Simulation summary

CsHg5Cl11 (C2/m) | r2SCAN+rVV10 | mean Bader charge on cesium atoms 0.87 e | mean Bader charge on mercury atoms 0.90 e | mean Bader charge on chlorine atoms -0.49 e
Ca₄RhGa (#15) | r2SCAN meta-GGA | elastic shear modulus 13.1 GPa | modulus of elasticity 34.4 GPa | Poisson's ratio ν 0.31 | mass density 3.22 g cm⁻³ | bulk modulus (K) 28.7 GPa | universal anisotropy 3.1
Fr₂NaGdCl₆ (#225) | r2SCAN+rVV10 shifted to the HSE06 gap | direct absorption onset at α = 10 μm⁻¹ 7.52 eV | optical absorption coefficient for vertical transitions at a wavelength of 589 nm 0.00 per μm | η_max of an ideal 0.5 μm thick solar cell (direct transitions only) 0.0 %
La2SF4 (P42/mnm) | r2SCAN meta-GGA | bulk-to-shear modulus ratio 2.65 | longitudinal wave speed cL 5.15 km s⁻¹ | speed of sound (transverse waves) 2.58 km s⁻¹ | average sound velocity 2.90 km s⁻¹ | TD 342 K | κL,min 0.90 W m-1 K-1
MgCd₃Te₄ (#215) | r2SCAN+rVV10 | occupation n_4d per Cd atom 10 | Cd 4d-band center vs. VBM (occupied states) -8.13 eV | occupation n_5s per Te atom 1.9 | Te 5s-band center vs. VBM (occupied states) -10.58 eV | occupation n_5p per Te atom 5.1 | Te 5p-band center vs. VBM (occupied states) -1.82 eV
Bi₂MoO₆ (#61) | r2SCAN meta-GGA | bulk-to-shear modulus ratio 0.84 | longitudinal wave speed cL 3.91 km s⁻¹ | speed of sound (transverse waves) 2.65 km s⁻¹ | average sound velocity 2.90 km s⁻¹ | TD 363 K | κL,min 0.91 W m-1 K-1
Ca₂MgPtO₆ (#12) | HSE06 hybrid DFT | calculated smallest direct gap 0.56 eV
Zr6PdN (P-1) | r2SCAN meta-GGA | mean atomic volume 19.7 Å3/atom